{"compound": "gaseous GaMe2(OPh)⁻", "system": "doublet, anion of: dimethyl(phenoxo)gallium", "method": "ωB97X-D3(BJ)", "Hirshfeld partial charge on gallium [e]": 0.17, "Hirshfeld charge on each CH3 ligand [e]": -0.31, "Hirshfeld charge on the phenoxo ligand [e]": -0.56, "Hirshfeld spin on Ga": 0.70, "Hirshfeld spin population per CH3 ligand": 0.1, "Hirshfeld spin population on the phenoxo ligand": 0.09}
{"compound": "perovskite CaTiO3", "system": "(001) film clamped to the lattice of LaNiO3, space group P21/m, pseudocubic axes a ≤ b, single domain at 0 K and fixed strain", "method": "r2SCAN+rVV10 with PBEsol's Born charges and ε∞", "remark": "this method missed its lab check; a very soft mode makes the permittivity uncertain normal to the film; functionals disagree over twofold along one direction; r2SCAN+rVV10 overestimates undoped CaTiO3's permittivity", "smallest principal static dielectric constant εs,min": 330, "second-largest eigenvalue of the total (electronic + ionic) dielectric tensor": 349, "static relative permittivity εr (maximum principal value)": 580}
{"compound": "(Li, Hf)-codoped w-AlN with Li on 2.08% and Hf on 4.17% of cation sites", "system": "stress-free, one quasi-random Al45Hf2LiN48 cell", "method": "DFT (PBEsol)", "c-axis longitudinal speed of sound under open-circuit conditions [km/s]": 9.73}
{"compound": "rearranged, otherwise clean β-Ga2O3(010) slab with HF adsorbed at an areal density of 7.3 nm⁻²", "system": "1.37 nm² cell", "method": "r2SCAN+rVV10", "remark": "a rebuilt layer, which a real surface needn't reach", "back-bond scission count per cell": 14}
{"compound": "free pair of neutral lithium and strontium atoms", "system": "lowest electronic state found, classical scattering by the repulsive part of the potential, Sr striking Li at rest, by laboratory energy", "method": "scalar-relativistic r2SCAN", "remark": "not checked against measurements", "nuclear stopping cross-section εn at an incident energy of 1363 eV [eV Å²]": 398, "nuclear stopping cross-section εn at an incident energy of 4088 eV [eV Å²]": 575, "nuclear stopping cross-section εn at an incident energy of 13625 eV [eV Å²]": 779, "nuclear stopping cross-section εn at an incident energy of 40876 eV [eV Å²]": 844}
{"compound": "[Al(N(CH3)2)2(acac)](ad) → [Al(N(CH3)2)(acac)](ad) + N(CH3)2(ad) on NiAl(110) (Al/Ni termination)", "system": "acac: acetylacetonate", "method": "optB88-vdW//rev-vdW-DF2", "remark": "this method puts whole depositions too far uphill", "surface reaction energy ΔE, each adsorbate in its own cell [eV]": -0.09}
{"compound": "amorphous In-Ga-Zn-O (In:Ga:Zn = 3:2:1)", "system": "O atom (bonded to 2 In, 1 Ga and 1 Zn; to 1 In, 1 Ga and 1 Zn without the defect; 3.91 Å from the defect) at an O vacancy holding one H (charge +1; as H on metal; the missing O was bonded to 2 In and 2 Ga; nearest metals In at 2.0 Å, Ga at 2.3 Å, In at 2.3 Å, Ga at 2.4 Å and In at 2.9 Å)", "method": "r2SCAN meta-GGA", "remark": "not checked against measurements; a learned potential made the glass; without the cell's charged background, about 0.2 eV higher per unit of positive charge; with the core hole its sign may differ", "O 1s binding energy shift without final-state effects, relative to the O average in the defect-free film [eV]": 0.74, "initial-state contribution to the O 1s binding energy shift, referenced to the same atom with no defect present [eV]": 0.35}
{"compound": "Cu2O(100) with 5.6 bridging OH per nm² (a model of copper's native oxide)", "system": "reaction O-H* + Ru(tmm)(CO)3 → O-Ru(CO)3(tmm·H)* (Ru(tmm)(CO)3 = tricarbonyl(trimethylenemethane)ruthenium) at a full inhibitor layer of aniline (bound by aniline + OH* → C6H6N* + H2O; 4.2 per nm²), less one molecule per cell,, 1.43 nm² cell, gas at 10 Pa", "method": "transition-state theory on optB88-vdW//r2SCAN+rVV10", "remark": "not checked against measurements; from a constrained structure, not a true saddle; the product can fall back, so it assumes a further step that takes 1 s; with estimated vibrations", "log10 of the net rate per site in s⁻¹ at 150 °C, ignoring competing reactions": -18.5, "log10 of the net rate per site in s⁻¹ at 250 °C, ignoring competing reactions": -17.6, "log10 of the net rate per site in s⁻¹ at 350 °C, ignoring competing reactions": -17.0}
{"compound": "gas-phase dissociative ionization e⁻ + InMe(SH) → In(SH)⁺ + CH3 + 2 e⁻", "method": "r2SCAN-D4//ωB97X-D3(BJ)", "remark": "not checked against measurements", "Eth (thermochemical, 0 K) [eV]": 9.27}
{"compound": "a-InGaZnO4", "system": "In atom (bonded to 6 O; 2.79 Å from the defect) at interstitial H (charge +1; as a hydroxyl; nearest metals Ga at 2.3 Å, Zn at 2.4 Å, Zn at 2.6 Å, In at 2.8 Å and In at 2.8 Å)", "method": "r2SCAN meta-GGA", "remark": "not checked against measurements; a learned potential made the glass; includes a lasting rearrangement of the glass; without the cell's charged background, about 0.2 eV higher per unit of positive charge; with the core hole its sign may differ", "In 1s binding energy shift without final-state effects, relative to the In average in the defect-free film [eV]": -0.38, "initial-state contribution to the In 1s binding energy shift, referenced to the same atom with no defect present [eV]": -0.25}
{"compound": "breakdown of CCH2CH2CCCHCHC already adsorbed on iridium (111) into CCH2CH2C* and CCHCHC*", "method": "harmonic transition-state theory on r2SCAN+rVV10//rev-vdW-DF2", "remark": "the same calculation in rev-vdW-DF2 missed its lab check on barriers", "log10 kf(200 °C) in s⁻¹": -3.2, "log10 kf(300 °C) in s⁻¹": -0.3, "log10 kf(400 °C) in s⁻¹": 1.7, "log10 of the backward rate constant in site⁻¹ s⁻¹ at 300 °C and unit coverages": -5.3}
{"compound": "amorphous In-Ga-Zn oxide (In:Ga:Zn = 1:3:2)", "system": "O atom (bonded to 1 In, 1 Ga and 1 Zn; 2.72 Å from the defect) at an O vacancy holding two H (charge 0; as two H on metals; the missing O was bonded to 2 In, 1 Ga and 1 Zn; nearest metals In at 1.6 Å, Ga at 1.8 Å, Zn at 2.7 Å, In at 3.3 Å and Ga at 3.8 Å)", "method": "LAK on r2SCAN geometries", "remark": "such values missed their lab check; a learned potential made the glass; the structure isn't a minimum in HSE06; includes a lasting rearrangement of the glass", "¹⁷O quadrupole coupling C_Q (eQV_zz/h) [MHz]": 4.14}
{"compound": "breaking of the Ga–P bond in the GaP model compound Ga(OH)2(H2O)-PH2 by ethanoic acid under aqueous conditions", "system": "3 further explicit waters, etchant at 1 mol/L, a path on which the metal first binds the new group", "method": "ωB97M-V/C-PCM//B3LYP-D4", "remark": "this method missed its lab check; the change with temperature is unreliable; the metal has fewer neighbors than in many solids, so may react far more easily than its film; the metal may hold too few waters; ωB97M-V's barriers on metals are below measured ones", "log10 of the pseudo-first-order Eyring rate constant per bond in s⁻¹ at 80 °C and 1 mol/L etchant": 2.0}
{"compound": "6-cation-layer brookite TiO2(100) slab in vacuum", "system": "indexed on a 9.2 × 5.4 × 5.1 Å cell, with 1 × (O replaced by 2 Cl) on each face per 28 Å² cell", "method": "r2SCAN+rVV10", "remark": "the same calculation in HSE06 missed its lab check; the k-mesh can miss a band edge", "average bulk-referenced IP of the two surfaces [eV]": 8.59}
{"compound": "bare Mo(110)", "system": "FC6H4NH2 adsorbed, 1.12 nm² cell", "method": "transition-state theory on r2SCAN+rVV10", "Arrhenius activation energy of molecular desorption at 250 °C [eV]": 3.30, "log10 A (s⁻¹), molecular desorption, 250 °C": 19.2, "log10(k_des/s⁻¹) for molecular desorption at 150 °C": -20.1, "log10(k_des/s⁻¹) for molecular desorption at 250 °C": -12.6, "log10(k_des/s⁻¹) for molecular desorption at 350 °C": -7.5, "log10(k_des/s⁻¹) for molecular desorption at 450 °C": -3.9}
{"compound": "silanol-terminated SiO2 (α-cristobalite, (101) face) with 4.9 single ≡Si–OH sites per nm²", "system": "C atom (in C13H17HfO4; bonded to H, 2 C and Hf; C-C 1.48 to 1.54 Å, C-Hf 2.29 Å) of the adsorbed product of the step O-Hf(MeCp)2(OMe)* + O3 → O-Hf(MeCp)(OMe)(MeCpO3)* (earlier: Hf(MeCp)2Me(OMe) binds at O-H and loses Me as CH4), coverage 0.61 per nm²", "method": "r2SCAN ΔSCF on r2SCAN+rVV10 geometries", "remark": "its lab check passed, but had no case like this; the product may have lower forms", "C 1s binding energy (referenced to the vacuum level of the adsorbate-free surface, calibrated to one measured line) [eV]": 289.20}
{"compound": "substitutional N at the O site in a-InGaZnO with In:Ga:Zn = 1:1:2", "system": "at an O site originally bonded to Zn at 1.94 Å, Zn at 2.00 Å, In at 2.12 Å, Ga at 2.14 Å", "method": "HISS", "remark": "a learned potential made the glass; not checked against measurements, and a related check on crystals missed; one site in one model", "ΔE_rxn of O vacancy filling (½N2 reference, charge 0 → -1, EF = EC, negative when favored) [eV]": -0.57, "ΔE_rxn of O vacancy filling (½N2 reference, charge +2 → -1, EF = EC, negative when favored) [eV]": -2.40}
{"compound": "c-Si", "system": "substitutional Zn atom neighboring a substitutional Sn atom (Zn_Si–Sn_Si), charge -1, spin 1/2, about C3v symmetry, nucleus: Si with 4 Si at 2.35 to 2.36 Å, 3.91 Å from the atom with the most spin, mean of 3 alike", "method": "DD-PBE0 on HSE06 geometries", "net unpaired spin inside the atomic Voronoi polyhedron [electrons]": 0.029}
{"compound": "a shorted capacitor of wurtzite AlN (0001) between Ru(0001) electrodes", "system": "6 cation planes thick, hcp Ru strained to fit the film, abrupt single-domain model", "method": "r2SCAN+rVV10", "remark": "the same calculation in HSE06 missed its lab check; the film is so thin that its interfaces distort its middle; sensitive to the k-mesh", "n-type SBH (polarization away from the interface) [eV]": 3.05, "electron barrier Φe at the interface with positive bound polarization charge [eV]": 3.20, "hole Schottky barrier height with polarization pointing away from the interface [eV]": 1.88, "Φp (P pointing toward the interface) [eV]": 1.73}
{"compound": "amorphous In-Ga-Zn-O (In:Ga:Zn = 4:2:3)", "system": "O atom (bonded to 1 In, 1 Ga and 1 Zn; 3.68 Å from the defect) at an O vacancy holding one H (charge +1; as H on metal; the missing O was bonded to 2 In and 1 Ga; nearest metals Ga at 1.6 Å, In at 2.1 Å, In at 2.9 Å, In at 3.1 Å and Ga at 3.2 Å)", "method": "r2SCAN meta-GGA", "remark": "such values missed their lab check; a learned potential made the glass", "¹⁷O quadrupole coupling C_Q (eQV_zz/h) [MHz]": 4.74, "quadrupolar asymmetry parameter ηQ": 0.40}
{"compound": "CoSi2", "space_group": "No. 225", "system": "S incorporated on the Co sublattice (S_Co)", "method": "DFT (PBEsol)", "remark": "not checked against measurements", "E_f − E_f,min for S sites, Co-rich limit bounded by zero native defect formation energy [eV]": 0.56, "E_f − E_f,min for S sites, Si-rich limit bounded by zero native defect formation energy [eV]": 0.00, "ΔEf relative to the most stable S site (midpoint chemical potentials) [eV]": 0.00}
{"compound": "interstitial H near the interface of SiO2 on the polar faces of 4H-SiC", "system": "4.1 Å into the amorphous SiO2 from interface 2, the C face, (000-1), of 4H-SiC against SiO2, bonded to 1 O at charge +1, bonded to 1 Si at charge -1", "method": "r2SCAN meta-GGA", "remark": "one site in one model; the same calculation in HSE06 missed its lab check", "(+1/-1) charge transition level above the VBM of 4H-SiC [eV]": 2.47}
{"compound": "N-terminated rock-salt TaN(111) / bcc W(110) junction", "system": "listed from the bottom up, matched at 5:6 surface cells, strained by up to 1%, each crystal's close-packed rows turned from the last one's by 19°", "method": "DFT (PBEsol)", "remark": "the same calculation in r2SCAN missed its lab check; an idealized interface", "interfacial work of adhesion between the TaN underlayer and the W overlayer [J m-2]": 3.08}
{"compound": "aqueous oxidation of the Si-Si bond of SiH2(OH)-Si(GeH3)3 (a cluster model of SiGe) by peracetic acid", "system": "3 further explicit waters, etchant at 1 mol/L, multistep oxidation", "method": "B3LYP-D4/C-PCM", "remark": "this method missed its lab check", "Gibbs energy change at 25 °C on going from the structure at the foot of the ωB97M-V barrier to the one at its top [kJ mol⁻¹]": 73.6}